Crystal, Symmetry, System, expt., Theory, Remark, Result
hexagonal BaCdGe, "P63/mmc, no. 194", -, -, r2SCAN + SOC, "The undoped crystal's own electrons and holes change the coefficient by 10 μV/K or more up to 10²⁰ per cm³ at 300 K, up to 10²⁰ at 600 K and up to 10²⁰ at 900 K, and the second set's often at heavier doping and lower temperature too. Those values, of which some even have their sign reversed, hang on the overlap, and on giving electrons and holes the same relaxation time. r2SCAN can close a real gap. HSE06 gives these bands no gap", intrinsic carrier density at room temperature 1.2e+20 per cm³; intrinsic carrier density at 600 K 1.5e+20 per cm³; intrinsic carrier density at 900 K 2.1e+20 per cm³
CrCl3, C2/m, at 300 K, -, r2SCAN+U+rVV10, -, phonon frequency below which 50% of the heat is carried for a grain size of 100 nm 77 cm-1; phonon frequency below which 90% of the heat is carried for a grain size of 100 nm 167 cm-1
monoclinic Ca3Fe2TiO8, "P21, no. 4", -, -, r2SCAN+U and HSE06, -, static relative permittivity 25.1
tetragonal AlP, "P42/mnm, no. 136", at 300 K, "AlP (F-43m): thermal conductivity = 0.9 W/(cm K) (300 K); AlP (sphalerite, F-43m): thermal conductivity = 92 W/(m K) (300 K)", r²SCAN, -, "a-axis lattice thermal conductivity 46 W m⁻¹ K⁻¹; κ_L,b 46 W m⁻¹ K⁻¹; κ_L,c 69 W m⁻¹ K⁻¹"
triclinic Li4As2O7, "P-1, no. 2", -, -, r²SCAN, -, "u_rms(O) along a at 298 K 0.105 Å; O rms displacement from equilibrium along b, ⟨u_b²⟩^(1/2), at 298 K 0.107 Å; 298 K rms displacement ⟨u_c²⟩^(1/2) of oxygen atoms 0.102 Å"
calcite-type GaBO3, -, conduction electrons, -, r2SCAN + SOC, -, Seebeck coefficient S at T = 900 K and doping concentration 1e+18 cm⁻³ -585 μV/K; Seebeck coefficient S at T = 900 K and doping concentration 1e+19 cm⁻³ -387 μV/K; Seebeck coefficient S at T = 900 K and doping concentration 1e+20 cm⁻³ -199 μV/K; Seebeck coefficient S at T = 900 K and doping concentration 1e+21 cm⁻³ -62 μV/K
monoclinic Ag3SiF7, "Cm, no. 8", p-type carriers, -, HSE06 + SOC, "The holes are so heavy that they may hop rather than move in bands, which the calculation assumes", Seebeck coefficient S at T = 900 K and doping concentration 1e+18 cm⁻³ 834 μV/K; Seebeck coefficient S at T = 900 K and doping concentration 1e+19 cm⁻³ 636 μV/K; Seebeck coefficient S at T = 900 K and doping concentration 1e+20 cm⁻³ 437 μV/K; Seebeck coefficient S at T = 900 K and doping concentration 1e+21 cm⁻³ 239 μV/K
ceria (CeO2), Fm-3m, electrons, -, HSE06 + SOC, "The electrons are so heavy that they may hop rather than move in bands, which the calculation assumes", Seebeck coefficient S at room temperature and doping concentration 1e+18 cm⁻³ -847 μV/K; Seebeck coefficient S at room temperature and doping concentration 1e+19 cm⁻³ -649 μV/K; Seebeck coefficient S at room temperature and doping concentration 1e+20 cm⁻³ -451 μV/K; Seebeck coefficient S at room temperature and doping concentration 1e+21 cm⁻³ -259 μV/K
orthorhombic Ba4NiSbO8, "Cmmm, no. 65", -, -, r2SCAN+U, -, "u_rms(Ba) along a at 298 K 0.084 Å; Ba rms displacement from equilibrium along b, ⟨u_b²⟩^(1/2), at 298 K 0.072 Å; 298 K rms displacement ⟨u_c²⟩^(1/2) of barium atoms 0.083 Å; u_rms(Ni) along a at 298 K 0.070 Å; Ni rms displacement from equilibrium along b, ⟨u_b²⟩^(1/2), at 298 K 0.065 Å; 298 K rms displacement ⟨u_c²⟩^(1/2) of nickel atoms 0.070 Å"
monoclinic Ba2Co(BO3)2, "C2/m, no. 12", -, -, r2SCAN+U, -, rms vibrational amplitude of barium along a single axis at T = 298 K 0.090 Å; rms vibrational amplitude of cobalt along a single axis at T = 298 K 0.086 Å; rms vibrational amplitude of boron along a single axis at T = 298 K 0.083 Å; rms vibrational amplitude of oxygen along a single axis at T = 298 K 0.102 Å
Li5TaO5, C2/m, -, -, r²SCAN, -, average vibrational frequency of the lithium atoms 399 cm-1; average vibrational frequency of the tantalum atoms 176 cm-1; average vibrational frequency of the oxygen atoms 425 cm-1
KCuThS3, Cmcm, -, -, r²SCAN, -, electronic dielectric constant 5.15; ionic permittivity 6.34; optical index n 2.27; birefringence 0.483; reflectivity below the band gap 0.151; electronic polarizability α_e 20.9 Å³ per formula unit